Within r2SCAN, Ir4Co6NiPtAl4 (Fmmm) (remark: doubtful) is found to have a formation energy referenced to the Pmmm phases of Ir2Co3NiAl2 and Ir2Co3PtAl2 of 6.733 meV atom⁻¹.